Simulation summary

Q: What does PET-OMAD-S (machine-learned potential) give for titanium aluminide (TiAl) [P6₃/mmc]?
A: The atomic volume is 16.0 Å³ per atom.

Task: estimate the r2SCAN+SOC result for W₂Mo₂GeSi₇ [P4mm].
Answer: atomic volume 13.6 Å³ per atom

Q: What does PET-OMAD-S (machine-learned potential) give for CaSc₂In₃ [P2/m]?
A: The atomic volume is 23.5 Å³ per atom.

Q: What does HSE06 hybrid DFT give for BaPtSn [P6̄m2]?
A: The atomic volume is 30.0 Å³ per atom.

Q: What does MACE-MPA-0 (machine-learned potential) give for MgNi₂Al [P4/mmm]?
A: The atomic volume is 13.0 Å³ per atom.

Q: What does DFT (PBEsol) give for Zr₂TiAu [P4₂/mmc]?
A: The atomic volume is 18.9 Å³ per atom.

Task: estimate the WC result for ZnLa₂N₂ [I4/mmm].
Answer: atomic volume 17.7 Å³ per atom

Task: estimate the LAK result for TaTi₃C₄ [Cmmm].
Answer: atomic volume 10.6 Å³ per atom